First-principles data

When CH4 adsorbed on Si-terminated IrSi(011) (axes b < a < c) precovered with 8.9 CH3 per nm² (1.57 nm² cell) is calculated with optB88-vdW//rev-vdW-DF2 (remark: the same calculation in rev-vdW-DF2 missed its lab check on clean surfaces; the layer rearranges into a lower form than its reference), the adsorption energy E_ads (negative = bound) is -0.18 eV and the weakening of adsorption relative to the clean surface (positive if weaker) is 0.01 eV.

We ran r²SCAN+rVV10 on SiMe3(NHSiMe3) adsorbed on hydroxylated bixbyite In2O3(111), with 3.4 bridging OH per nm² (coverage 0.56 per nm², intact) (remark: not checked against measurements) and found that its adsorption energy (negative if bound) is -1.02 eV.

We ran HSE06-D3//r²SCAN+rVV10 on EtOH adsorbed on GaAs(110), with one OH on each top Ga and one H on each top As (coverage 0.74 per nm², intact) (remark: not checked against measurements; the surface is metastable, as it has a lower form) and found that its adsorption energy (negative if bound) is -0.83 eV.

We ran RPBE//rev-vdW-DF2 on H2 adsorbed on the (211) face of iridium already covered with 2.2 cyclopentadienyl ligands per square nanometer (1.82 nm² cell) (remark: the same calculation in rev-vdW-DF2 missed its lab check on clean surfaces; it may split as it lands) and found that its adsorption energy E_ads (negative = bound) is 0.01 eV.

We ran optB88-vdW//rev-vdW-DF2 on W((CH3)3CN)2(N(CH3)2)2 adsorbed on Si-terminated tetragonal WSi2(112) (remark: the same calculation in rev-vdW-DF2 missed its lab check) and found that its adsorption energy E_ads (negative = bound) is -3.26 eV.

We ran optB88-vdW//rev-vdW-DF2 on CH3CH2OH on N(CH3)2-precovered Mo(110) (4.5 N(CH3)2/nm²) (1.12 nm² cell) (remark: the same calculation in rev-vdW-DF2 missed its lab check on clean surfaces; the layer rearranges into a higher form than its reference, and a lower one may exist) and found that its adsorption energy E_ads (negative = bound) is -0.46 eV.

We ran HSE06-D3//r²SCAN+rVV10 on ZrCl4/diamond(111) with 1 ML of H atop the surface C atoms (coverage 1.14 per nm², intact) (remark: not checked against measurements) and found that its adsorption energy (negative if bound) is -0.51 eV.

We ran optB88-vdW//rev-vdW-DF2 on CH3CH2I on CH2CHCHCH2-precovered Ru(0001) (2.0 CH2CHCHCH2/nm²) (1.02 nm² cell) (remark: the same calculation in rev-vdW-DF2 missed its lab check on clean surfaces) and found that its adsorption energy E_ads (negative = bound) is -1.31 eV and its weakening of adsorption relative to the clean surface (positive if weaker) is 0.08 eV.

We ran r²SCAN+rVV10//rev-vdW-DF2 on Rh(acac)(cod) adsorbed on Rh(111) precovered with 23.5 B per nm² (1.57 nm² cell, acac: acetylacetonate, cod: 1,5-cyclooctadiene) (remark: the same calculation in rev-vdW-DF2 missed its lab check on clean surfaces; the surface itself rearranges; an adsorbed state may be short-lived; the layer has a lower arrangement that the search missed; the search may have missed a lower arrangement of the layer; the slab's lower magnetic state isn't used) and found that its adsorption energy E_ads (negative = bound) is -2.76 eV.

When Ni(EtCp)2 adsorbed on Al/Ni-terminated NiAl(110) precovered with 2.4 (EtCp) per nm² (1.64 nm² cell) is calculated with r²SCAN+rVV10//rev-vdW-DF2 (remark: the same calculation in rev-vdW-DF2 missed its lab check on clean surfaces; the search may have missed a lower arrangement of the layer), the adsorption energy E_ads (negative = bound) is -0.96 eV and the weakening of adsorption relative to the clean surface (positive if weaker) is 0.07 eV.

When PH3 on α-quartz SiO2(0001) with a surface F density of 9.7 nm⁻² (coverage 0.70 per nm², intact) is calculated with rev-vdW-DF2//r²SCAN+rVV10 (remark: not checked against measurements), the adsorption energy (negative if bound) is -0.16 eV.

We ran optB88-vdW//rev-vdW-DF2 on TiCpCl3 adsorbed on Al-terminated Al3Ti(110) precovered with 5.0 C2H5 per nm² (1.4 nm² cell) (remark: the same calculation in rev-vdW-DF2 missed its lab check on clean surfaces) and found that its adsorption energy E_ads (negative = bound) is -0.65 eV.

We ran rev-vdW-DF2 on CF2 on clean Au(111) (coverage 0.86 per nm², intact) (remark: the same calculation in r2SCAN+rVV10 missed its lab check; the real surface's reconstruction is left out) and found that its adsorption energy (negative if bound) is -1.22 eV.

We ran optB88-vdW//rev-vdW-DF2 on I* on Ni/Si-terminated NiSi(111) with 2.6 PF3* per nm² (1.16 nm² cell) (remark: the same calculation in rev-vdW-DF2 missed its lab check on clean surfaces) and found that its adsorption energy E_ads (negative = bound) is -2.80 eV and its weakening of adsorption relative to the clean surface (positive if weaker) is 0.00 eV.

When SiHCl3 on an isolated monolayer of WS2 (coverage 0.72 per nm², intact) is calculated with rev-vdW-DF2//r²SCAN+rVV10 (remark: not checked against measurements), the adsorption energy (negative if bound) is -0.36 eV.

When NbI5 adsorbed on a silicon-terminated NbSi2(10-12) slab precovered with 7.8 chlorine atoms per nm² (1.53 nm² cell) is calculated with rev-vdW-DF2 (remark: this method missed its lab check on clean surfaces; the surface itself rearranges; the layer rearranges into a lower form than its reference; an adsorbed state may be short-lived; it may split as it lands; the layer has a lower arrangement that the search missed), the adsorption energy E_ads (negative = bound) is -0.62 eV.

When Si2Cl6 on the Co/Si-terminated (100) facet of CoSi after preadsorption of 1.9 Cp rings per nm² (1.56 nm² cell) is calculated with r²SCAN+rVV10//rev-vdW-DF2 (remark: the same calculation in rev-vdW-DF2 missed its lab check on clean surfaces; the slab's lower magnetic state isn't used), the adsorption energy E_ads (negative = bound) is -1.98 eV.

When Al(CH3)3 adsorbed on Al/Sc-terminated Al3Sc(111) precovered with 5.2 I per nm² (1.16 nm² cell) is calculated with optB88-vdW//rev-vdW-DF2 (remark: the same calculation in rev-vdW-DF2 missed its lab check on clean surfaces), the adsorption energy E_ads (negative = bound) is -0.68 eV.

We ran rev-vdW-DF2//r²SCAN+rVV10 on dicobalt hexacarbonyl tert-butylacetylene adsorbed on GaN(0001), with OH on three in four of the top Ga atoms and H2O on the rest (coverage 0.95 per nm², intact) (remark: not checked against measurements; the slab has an unscreened polarization field; the surface is metastable, as it has a lower form) and found that its adsorption energy (negative if bound) is -0.79 eV.

We ran r²SCAN+rVV10 on HNMe2 adsorbed on Cu(100), with half a layer of Cl in fourfold hollows (c(2×2)) (coverage 0.99 per nm², intact) (remark: not checked against measurements) and found that its adsorption energy (negative if bound) is -0.32 eV.

When CH3CHCH2 adsorbed on Al/Cu-terminated η2-CuAl(001) (axes b < c < a) is calculated with r²SCAN+rVV10//rev-vdW-DF2 (remark: the same calculation in rev-vdW-DF2 missed its lab check), the adsorption energy E_ads (negative = bound) is -1.25 eV and the formation energy ΔE_f with respect to gaseous CH4 and H2 is 1.92 eV.

We ran ωB97M-V//r²SCAN+rVV10 on SiH2Cl2 on fluorinated hexagonal La2O3(0001) exposing 15.0 F per 100 Å² (coverage 0.83 per nm², intact) (remark: not checked against measurements; one of several forms of this termination; the surface is metastable, as it has a lower form) and found that its adsorption energy (negative if bound) is -0.63 eV.

When SiH2I2 on Ru/Si-terminated RuSi(110) (CsCl type) with 12.3 F/nm² precoverage (0.97 nm² cell) is calculated with RPBE//rev-vdW-DF2 (remark: the same calculation in rev-vdW-DF2 missed its lab check on clean surfaces; the surface itself rearranges; the layer rearranges into a lower form than its reference; an adsorbed state may be short-lived; it may split as it lands; the layer has a lower arrangement that the search missed; may include a further rebuilding of the surface), the adsorption energy E_ads (negative = bound) is 0.65 eV.

When TaCl5 adsorbed on a silicon-terminated TaSi2(10-12) slab precovered with 6.5 iodine atoms per nm² (1.53 nm² cell) is calculated with RPBE//rev-vdW-DF2 (remark: the same calculation in rev-vdW-DF2 missed its lab check on clean surfaces; the surface itself rearranges; an adsorbed state may be short-lived; the search may have missed a lower arrangement of the layer), the adsorption energy E_ads (negative = bound) is 0.43 eV.

When HCOOH adsorbed on Si0.5Ge0.5(100), with OH on each dimer's Si and H on its Ge, on alternate sides of the row (coverage 0.82 per nm², intact) is calculated with HSE06-D3//r²SCAN+rVV10 (remark: not checked against measurements; one random arrangement of the alloy), the adsorption energy (negative if bound) is -0.82 eV.

We ran RPBE-D3//r²SCAN+rVV10 on trisilylamine adsorbed on a free monolayer of WSe2 (coverage 0.66 per nm², intact) (remark: not checked against measurements) and found that its adsorption energy (negative if bound) is -0.62 eV.

When RuCp2 adsorbed on bare amorphous HfO2 (coverage 0.84 per nm², intact) is calculated with ωB97M-V//r²SCAN+rVV10 (remark: not checked against measurements; one small patch, and a learned potential made the glass), the adsorption energy (negative if bound) is -1.22 eV.

We ran rev-vdW-DF2//r²SCAN+rVV10 on CH4 adsorbed on bare β-Si3N4(10-10) (coverage 0.76 per nm², intact) (remark: not checked against measurements) and found that its adsorption energy (negative if bound) is -0.22 eV.

When SiH4 adsorbed on the F-precovered Si-terminated C54-TiSi2(111) surface (15.4 F/nm²) (1.36 nm² cell) is calculated with RPBE//rev-vdW-DF2 (remark: the same calculation in rev-vdW-DF2 missed its lab check on clean surfaces; the surface itself rearranges; the layer rearranges into a lower form than its reference; the layer has a lower arrangement that the search missed; may include a further rebuilding of the surface), the adsorption energy E_ads (negative = bound) is 0.16 eV.

When CH4 adsorbed on zinc-blende ZnS(110), with one H2S for each top Zn, a third of them split into SH and H (coverage 0.82 per nm², intact) is calculated with HSE06-D3//r²SCAN+rVV10 (remark: not checked against measurements), the adsorption energy (negative if bound) is -0.18 eV.

When GaEt3 adsorbed on Ge(100)-(2×1), with one Cl on each dimer atom (coverage 0.78 per nm², intact) is calculated with RPBE-D3//r²SCAN+rVV10 (remark: not checked against measurements; at best metastable, as a reacted form is lower in r2SCAN+rVV10), the adsorption energy (negative if bound) is -0.43 eV.

When SiMe3(NMe2) adsorbed on hydroxylated monoclinic ZrO2(-111), with 2.3 terminal OH, 2.3 bridging OH and 2.3 H2O per nm² (coverage 0.75 per nm², intact) is calculated with ωB97M-V//r²SCAN+rVV10 (remark: not checked against measurements), the adsorption energy (negative if bound) is -0.84 eV.